DFT results

H<sub>i</sub> in rutile TiO<sub>2</sub> was studied in HSE (remark: further charges may be stable), where its (+/0) thermodynamic transition level above the valence band edge equals 3.13 eV and its (+/0) thermodynamic transition level below the conduction band edge equals 0.27 eV. Within r2SCAN+rVV10, a (101)-oriented chalcopyrite AgInSe<sub>2</sub> surface in I-42d, no. 122 (terminated by Se over In, Se and In, from the bulk band edges) is found to have an E<sub>vac</sub> − E<sub>VBM</sub> of 5.65 eV. a (0001)-oriented V<sub>3</sub>AlC<sub>2</sub> surface in P6<sub>3</sub>/mmc, no. 194 (terminated by Al over V) was studied in r²SCAN, where its electron work function equals 4.26 eV. The (103) surface of Cu2BeSnSe4 in I-4 (ending in Sn over Se, from the bulk band edges) was studied in HSE, where its conduction band minimum below the vacuum level equals 4.33 eV. Within r2SCAN+rVV10, the (001) surface of PdTe5 in P2/m (ending in half a plane of Te over Te and Te) is found to have a surface energy γ of 0.27 J m-2. Neutral V<sub>Nb</sub> in rock-salt NbC (at the Nb-rich extreme) was studied in r²SCAN, where its E<sub>f</sub> equals 4.20 eV. Within HSE, a C<sub>Al</sub>-V<sub>Al</sub> pair in α-Al<sub>2</sub>O<sub>3</sub> (remark: the host may rearrange around C_Al–v_Al(-7); C_Al–v_Al(-7) may not be converged) is found to have a metastable (6-/7-) thermodynamic transition level above the valence band edge of 7.05 eV and a metastable (6-/7-) thermodynamic transition level below the conduction band edge of 1.06 eV. Within r²SCAN, an Au<sub>Si</sub>-C<sub>Si</sub> pair in diamond cubic Si (remark: at or just beyond a band edge in HSE06) is found to have a (-/2-) thermodynamic transition level above the valence band edge of 0.94 eV. Within r²SCAN, the (10-2) surface of CuGeO3 in P21/c (ending in O over CuGeO) is found to have an azimuthally averaged tensile surface stress of 1.1 N/m. Within HSE, the (112) surface of Ag2ZnSiTe4 in I-4 (ending in Te over Ag2ZnSi, from the bulk band edges) is found to have an E<sub>vac</sub> − E<sub>VBM</sub> of 6.23 eV. Pb<sub>i</sub> in PX-phase PbTiO<sub>3</sub> was studied in HSE, where its (2+/+) thermodynamic transition level above the valence band edge equals 2.33 eV, its (2+/+) thermodynamic transition level below the conduction band edge equals 1.19 eV, its (+/0) thermodynamic transition level above the valence band edge equals 2.79 eV and its (+/0) thermodynamic transition level below the conduction band edge equals 0.73 eV. The (111) surface of Ta3Zn2N in P4132 (ending in 3 Ta over 3 Zn) was studied in r²SCAN, where its electron work function equals 4.12 eV. V<sub>O</sub> in Sr<sub>2</sub>O(CN<sub>2</sub>) in R-3m, no. 166 was studied in DD-RSH-CAM (remark: further charges may be stable), where its (2+/+) thermodynamic transition level above the valence band edge equals 2.64 eV, its (2+/+) thermodynamic transition level below the conduction band edge equals 3.75 eV, its (+/0) thermodynamic transition level above the valence band edge equals 4.18 eV and its (+/0) thermodynamic transition level below the conduction band edge equals 2.21 eV. A randomly substituted solid solution of Ni<sub>x</sub>Mg<sub>1−x</sub>WO<sub>4</sub> (x = 0.75) in P2/c, no. 13 was studied in r2SCAN+U, where its average magnitude of the local Ni spin moment (atomic spheres) equals 1.71 μ_B. Be<sub>Mg</sub> in MgBeO<sub>2</sub> in Pna2<sub>1</sub>, no. 33 (at the chemical potential limit most favorable to the defect) was studied in r2SCAN with HSE06 band edges, where its formation energy ΔE<sub>f</sub> with the Fermi level at the center of the bandgap equals 0.29 eV. Within r2SCAN+rVV10 with HSE06 band edges, Hg on Cd's site in HgCdTeSe in R3m (in the growth that favours it most) is found to have a defect formation energy at the valence band maximum (q = 0) of -0.04 eV. Within r²SCAN, tantalum diffusing interstitially in zinc-blende BAs (q = +1) is found to have an E<sub>m</sub> (3D) of 3.12 eV. Ga<sub>Ag</sub> in chalcopyrite AgGaSe<sub>2</sub> was studied in r2SCAN with HSE06 band edges (remark: further charges may be stable), where its no. of unpaired e⁻ (charge +2) equals 0.00, its no. of unpaired e⁻ (charge +1) equals 1 and its no. of unpaired e⁻ (charge 0) equals 0.00. Within r²SCAN, a randomly substituted solid solution of Ga<sub>x</sub>Mo<sub>1−x</sub>As (x = 0.733) in F-43m, no. 216 is found to have a V/N of 23.1 Å3/atom. Within r2SCAN+rVV10, LaS<sub>2</sub>Br<sub>2</sub> in C2/m, no. 12 is found to have an exfoliation energy of 6.9 meV/Å², an energy cost per atom of exfoliating a layer of 38 meV atom⁻¹, an interlayer binding energy without relaxation of the isolated layer of 8.3 meV/Å² and an interlayer binding energy for an energetically more favourable stacking of 8.9 meV/Å². The (100) surface of BaV3O8 in P21/m (ending in 2 O over O) was studied in r2SCAN+U, where its filled surface-state level above E<sub>v</sub> equals 0.61 eV and its azimuthally averaged tensile surface stress equals 0.2 N/m. A neutral Fe vacancy in Fe13Ga3 in Amm2 (site 4e at 0.5 0.25 0.28, Fe-rich) was studied in r²SCAN, where its E<sub>f</sub> equals 1.05 eV. a (110)-oriented ordered Ba<sub>0.875</sub>Sr<sub>0.125</sub>TiO<sub>3</sub> surface in I4mm, no. 107 (terminated by a half-occupied layer of O over Ba<sub>4</sub>Ti<sub>4</sub>O<sub>4</sub>, from the bulk band edges) was studied in r²SCAN, where its E<sub>vac</sub> − E<sub>VBM</sub> equals 6.36 eV. Within r²SCAN, an excess electron self-trapped as a small polaron in Ba<sub>4</sub>Nb<sub>2</sub>TeO<sub>12</sub> in R3m, no. 160 is found to have an energy gain of the trapped state over the delocalized state of 1.24 eV, an energy level below the conduction band minimum of 2.87 eV and a distortion energy E<sub>dist</sub> of 1.63 eV. Within r²SCAN, the (100) surface of TmNiC2 in Amm2 (ending in half a plane of Tm over NiC2) is found to have an azimuthally averaged tensile surface stress of 0.2 N/m. Within r2SCAN with HSE06 band edges, As<sub>Al</sub> in ordered In<sub>0.25</sub>Al<sub>0.75</sub>As in P-43m, no. 215 is found to have a no. of unpaired e⁻ (charge +2) of 0.00, a no. of unpaired e⁻ (charge +1) of 1, a no. of unpaired e⁻ (charge 0) of 0.00, a no. of unpaired e⁻ (charge -1) of 1 and a no. of unpaired e⁻ (charge -2) of 0.00. a (001)-oriented CuMnTeO<sub>6</sub> surface in P4<sub>2</sub>nm, no. 102 (terminated by CuO<sub>2</sub> over TeO<sub>2</sub> and, on the other side, terminated by MnO<sub>2</sub> over TeO<sub>2</sub>) was studied in r²SCAN, where its surface energy γ̄ (mean of top and bottom surfaces) equals 1.44 J m-2 and its mean surface stress (f<sub>xx</sub> + f<sub>yy</sub>)/2 (tension positive) equals 1.5 N/m. Within HSE, W<sub>i</sub> in Sc<sub>2</sub>WO<sub>6</sub> in P4<sub>2</sub>/mnm, no. 136 (remark: further charges may be stable) is found to have a (6+/4+) thermodynamic transition level above the valence band edge of 2.19 eV, a (6+/4+) thermodynamic transition level below the conduction band edge of 1.74 eV, a (4+/2+) thermodynamic transition level above the valence band edge of 2.69 eV, a (4+/2+) thermodynamic transition level below the conduction band edge of 1.24 eV, a (2+/+) thermodynamic transition level above the valence band edge of 2.92 eV and a (2+/+) thermodynamic transition level below the conduction band edge of 1.01 eV. Within r2SCAN+rVV10, a (100)-oriented ordered Hg<sub>0.5</sub>Zn<sub>0.5</sub>Se surface in Pna2<sub>1</sub>, no. 33 (terminated by HgZnSe<sub>2</sub> over HgZnSe<sub>2</sub>) is found to have a shift of the outer Se atoms toward the vacuum, relative to the slab midplane of 0.21 angstrom, a shift of the outer Zn atoms toward the vacuum, relative to the slab midplane of -0.64 angstrom and a shift of the outer Hg atoms toward the vacuum, relative to the slab midplane of -0.58 angstrom. Rh<sub>i</sub> in orthorhombic LaRhO<sub>3</sub> was studied in r2SCAN with HSE06 band edges, where its no. of unpaired e⁻ (charge +1) equals 0.00 and its no. of unpaired e⁻ (charge 0) equals 1. Within HSE, a Li<sub>Al</sub>-Mg<sub>Al</sub> pair in 2H-AlN is found to have a (2-/3-) thermodynamic transition level above the valence band edge of 2.71 eV and a (2-/3-) thermodynamic transition level below the conduction band edge of 2.89 eV. Within r²SCAN, a (010)-oriented Ag<sub>2</sub>Mn<sub>3</sub>V<sub>3</sub>O<sub>12</sub> surface in C2/c, no. 15 (terminated by Ag<sub>3</sub>O<sub>2</sub> (out of Ag<sub>4</sub>O<sub>4</sub>) over 2 O and, on the other side, terminated by AgO<sub>2</sub> (out of Ag<sub>4</sub>O<sub>4</sub>) over 2 O) is found to have a surface energy γ̄ (mean of top and bottom surfaces) of 0.68 J m-2 and a mean surface stress (f<sub>xx</sub> + f<sub>yy</sub>)/2 (tension positive) of 0.8 N/m.